DFT results

V2FeCo9 [P4/mmm] was studied in r2SCAN, where its magnetic moment per atom equals 1.04 μB per atom. Within r2SCAN+rVV10, C15H14N4O5 [P-1] is found to have an energy above the convex hull of 237 meV per atom, an E_coh of 5.05 eV atom⁻¹ and a volumetric mass density of 1.57 g/cc.